Calculations on the reaction MoO(acac)2(OH)* + H* → MoO(acac)2* + H2O* on Mo(110) (acac: acetylacetonate) with RPBE//rev-vdW-DF2 (remark: only an estimate, as no saddle converged) yield an activation barrier from the separately adsorbed reactants of 1.43 eV. With scalar-relativistic r2SCAN, we obtain for an isolated system of one neutral niobium atom and one neutral gold atom (lowest state found, repulsive part of V(R), classical collision of moving Nb with stationary Au, lab-frame projectile energy) (remark: not checked against measurements) a nuclear stopping cross section (at 147 eV) of 330 eV Å², a nuclear stopping cross section (at 442 eV) of 655 eV Å², a nuclear stopping cross section (at 1472 eV) of 1290 eV Å² and a nuclear stopping cross section (at 4415 eV) of 2150 eV Å². With LAK on r2SCAN geometries, we obtain for an O atom (neighbours Ga at 1.86 Å (which has 4 O), Ga at 1.89 Å (3 O), Zn at 1.96 Å (4 O); 2.89 Å from the defect) at an O vacancy (charge +1; the missing O was bonded to 1 Ga and 2 Zn; nearest metals Ga at 1.8 Å, Zn at 2.1 Å, Zn at 2.1 Å, Zn at 3.2 Å and Zn at 3.5 Å) in a-InGaZnO4 (cooling rate 3 K/ps) (remark: not checked against measurements; a learned potential made the glass; this form is never the stable one in HSE06) an isotropic ¹⁷O hyperfine coupling of -70.5 MHz, a principal ¹⁷O hyperfine value (smallest in size) of -60.7 MHz, a principal ¹⁷O hyperfine value (middle in size) of -61.2 MHz and a principal ¹⁷O hyperfine value (largest in size) of -89.5 MHz. Calculations on interstitial Pd in bixbyite In2O3 in Ia-3 with DFT (r2SCAN) yield a distance from the Pd atom to its nearest neighbour, O (charge +4) of 2.05 Å, a distance from the Pd atom to its nearest neighbour, O (charge +3) of 2.06 Å, a distance from the Pd atom to its nearest neighbour, O (charge +2) of 2.22 Å, a distance from the Pd atom to its nearest neighbour, O (charge +1) of 2.22 Å and a distance from the Pd atom to its nearest neighbour, O (charge 0) of 2.04 Å. With DFT (r2SCAN), we obtain for Si on C's site next to interstitial H in 4H-SiC in P63mc (4H polytype, charge +1, Cs symmetry) a bond length H-Si (the shortest at the defect) of 1.479 Å and a net spin moment of 0 μB. Calculations on Nb_Zr in tetragonal ZrO2 with DFT (r2SCAN) (remark: the spin is unsure) yield a unpaired electrons (charge +1) of 0.0, a unpaired electrons (charge 0) of 1, a unpaired electrons (charge -1) of 2, a local moment on the Nb atom (charge 0, in its PAW sphere) of 0.77 μB and a local moment on the Nb atom (charge -1, in its PAW sphere) of 1.50 μB. With r2SCAN+rVV10, we obtain for yttrium-doped wurtzite Ga0.75Sc0.25N (2.08% of cation sites) (zero stress, one Ga35Sc12YN48 special quasirandom structure (SQS)) (remark: not checked against measurements) a lattice constant a of 3.280 Å and a lattice constant c of 5.202 Å. With DD-PBE0 on HSE06 geometries, we obtain for V_La in hexagonal La2O3 (charge -2, spin 1/2, about Cs symmetry, nucleus: La with 7 O at 2.30 to 2.96 Å, 2.86 Å from the atom with the most spin, mean of 2 alike) (remark: this charge is never the stable one; the state is in doubt; the isotropic part lacks core polarization) an isotropic ¹³⁹La hyperfine coupling a of -24.3 MHz and an axial ¹³⁹La hyperfine coupling b (A∥ = a + 2b) of -2.11 MHz. With ωB97M-V without VV10//ωB97X-D3(BJ), we obtain for gaseous TeCl(SH) (name: chloro(sulfanyl)tellurium) (remark: not checked against measurements) a mean static electronic polarizability of 11.5 Å³. Calculations on the 180° DW parallel to (10-10) in R3c LiNbO3 (180° X wall, εxx = εyy = +1%, z ∥ polar axis) with DFT (r2SCAN) yield a wall width 2ξ of a tanh profile of 2.2 Å. Calculations on the reaction O-H* + MoCl5 → O-MoCl4* + HCl at a full inhibitor layer of ethanol (bound by EtOH + OH* → C2H5O* + H2O; 4.1 per nm²), less one molecule per cell, on amorphous TiO2 with 4.1 OH/nm² (1.46 nm² supercell, gas pressure 10 Pa) with transition-state theory on optB88-vdW//r2SCAN+rVV10 (remark: not checked against measurements; from a constrained structure, not a true saddle; one patch of a glass that a learned potential made; other bonds change too; the products lie above the transition state; with estimated vibrations) yield a log10 of the net rate per site in s⁻¹, ignoring competing reactions (250 °C) of 2.2, a log10 of the net rate per site in s⁻¹, ignoring competing reactions (400 °C) of 1.5 and a log10 of the net rate per site in s⁻¹, ignoring competing reactions (550 °C) of 1.0. Calculations on the reactant complex of the gas-phase oxidative addition Ru(CO)4 + CH3CH2I → Ru(C2H5)I(CO)4 (singlet) with PW6B95-D3(BJ)//ωB97X-D3(BJ) (remark: not checked against measurements) yield an enthalpy at 298 K relative to the separated reactants of -67.1 kJ/mol. With DFT (r2SCAN), we obtain for an unsupported (10-10) film with a thickness of 0.7 nm, made of Ru in P6_3/mmc (6-atomic-layer slab, Ru termination on both sides, each cut 0.78 Å above the adjacent layer, 300 K, current ∥ [0001]) (remark: not checked against measurements; magnetic here, unlike the bulk, perhaps spuriously; functionals differ widely on its moments) a ballistic conductance per width of 10.3 G₀/nm, a ballistic conductance per cross-sectional area of 1.13 ×10¹⁵ S/m², a ratio to the bulk's ballistic conductance per area of 0.674, a ratio to the bulk's conductivity (at the same constant relaxation time) of 0.371 and a share of the ballistic conductance in the majority spin channel of 52 %. With hybrid DFT (HSE06), we obtain for an N vacancy in the interfacial region of pseudomorphic Al0.25Ga0.75N on GaN(0001) (Al0.25Ga0.75N side of interface 1, which is the Ga-polar (0001) face of GaN, 6.0 Å in, 1 Al + 3 Ga nearest neighbours) (remark: one site in one model; this method missed its lab check) an isotropic Ga-69 hyperfine coupling of the atom with the most spin (charge state +2) of 85.5 MHz. With LC-ωPBE-D3(BJ)/SMD//B3LYP-D4 with no outer waters, we obtain for the aqueous equilibrium [La(H2O)9]³⁺ + C2H4O7P2⁴⁻ ⇌ [La(C2H4O7P2)(H2O)5]⁻ + 4 H2O (ligand, in any protonation state: 1-hydroxyethane-1,1-diphosphonate) (remark: the same calculation in ωB97M-V/SMD missed its lab check; the method's mean absolute error on like measurements is 8.8 log units) a log10 of the binding constant at 25 °C of 29.3. With HSE06-D3(BJ)//r2SCAN+rVV10, we obtain for the etch step (*Ge)(*GeH)(*Si)Si(OH) + H2O(g) + H2O(g) → (*GeH)(*Si)Si(OH)2 + *GeH + H2O(g) (H2O breaking the Si-Ge back bond, with a second H2O as the proton's relay) on Si0.5Ge0.5(100)-(2×1), with one H on each dimer atom (at the Si that starts bonded to O at 1.66, Si at 2.36, Ge at 2.40 and Ge at 2.47 Å, whose 2.40 Å bond breaks, 1.22 nm² cell) (remark: its k-points omit Γ, so the gap may be too wide; one random arrangement of the alloy) a calculated gap of the thin slab with its surface states (before the step) of 2.02 eV, a highest occupied level of the slab (before the step, relative to vacuum) of -5.13 eV, a lowest unoccupied level of the slab (before the step, relative to vacuum) of -3.11 eV, a calculated gap of the thin slab with its surface states (at the transition state) of 1.90 eV, a calculated gap of the thin slab with its surface states (after the step, with any gaseous product gone) of 2.15 eV and a highest occupied level of the slab (after the step, with any gaseous product gone, relative to vacuum) of -5.20 eV. With r2SCAN+rVV10, we obtain for SiCl2 adsorbate on a clean TiSi2(001) substrate (C54 phase) (molecular adsorption, coverage 0.64 nm⁻²) (remark: the thin slab distorts; the surface is metastable, as it has a lower form; at best metastable, as a reacted form is lower in r2SCAN+rVV10) a deformation energy of the surface of 0.44 eV, a deformation energy of the adsorbate of 0.14 eV, an interaction energy of the deformed adsorbate and surface of -3.73 eV, a nonlocal dispersion term of the adsorption energy of -0.34 eV, a zero-point energy change on adsorption of 0.04 eV and a highest harmonic wavenumber of the adsorbate of 514 cm-1. With r2SCAN+rVV10, we obtain for the ligand transfer F* + AlH(CH3)2 → H* + AlF(CH3)2, which hands H to the added Al atom (originally bonded to 5 F) on α-AlF3(01-12) with a single AlF3 ad-unit (surface unit cell of 1.92 nm²) (remark: not checked against measurements) an adsorption energy before reaction (negative if bound) of -2.50 eV and a reaction energy (from the separated reactants to the separated products) of -0.20 eV. With ωB97M(2)//PBE0-D3(BJ), we obtain for the gas-phase reaction Si(OMe)3(hfac) → Si(OMe)3 + hfac (hfac: hexafluoroacetylacetonato) (remark: not checked against measurements) a bond dissociation enthalpy at 298 K of 467.0 kJ/mol. Calculations on Ba-doped antipolar orthorhombic Pbca ZrO2 with 3.12% Ba on the cation sites and 1.56% charge-compensating O vacancies on the O sites (coherent with the (001) plane of the polar phase at +3% biaxial strain, in its own most stable orientation, one SQS supercell (Zr31BaO63)) with HSE06 on r2SCAN+rVV10 geometries (remark: not checked against measurements) yield a calculated band gap (counting any defect levels) of 5.2 eV. Calculations on the gas-phase dissociative ionization e⁻ + MoCpF → MoF + Cp⁺ + 2 e⁻ with ωB97M-V//ωB97X-D3(BJ) (remark: not checked against measurements) yield a thermochemical threshold energy at 0 K of 12.33 eV. With r2SCAN-D4//ωB97X-D3(BJ), we obtain for the gas-phase dissociative ionization e⁻ + Mg(NEt2)(OH) → Mg(OH)⁺ + NEt2 + 2 e⁻ (remark: not checked against measurements) a thermochemical threshold energy at 0 K of 10.20 eV. With rev-vdW-DF2, we obtain for atomic N adlayer on Cu(111) (0.9 nm² surface supercell) (remark: the surface itself rearranges; at best metastable in rev-vdW-DF2; may be far too high, as forms that rebuild the surface were set aside) a mean formation energy per adsorbate (8.9 per nm², against N2(g)) of 1.19 eV and a mean formation energy per adsorbate (11.1 per nm², against N2(g)) of 1.47 eV. Calculations on the (As_Si + N_i) complex in Si (charge +1, spin 1/2, about C1 symmetry, nucleus: Si with 4 Si at 2.37 to 2.46 Å, 3.3 Å from the atom with the most spin) with hybrid DFT (HSE06) (remark: this charge is never the stable one; the isotropic part lacks core polarization) yield a principal ²⁹Si hyperfine value (smallest in size) of -96.6 MHz, a principal ²⁹Si hyperfine value (middle in size) of -105 MHz and a principal ²⁹Si hyperfine value (largest in size) of -113 MHz.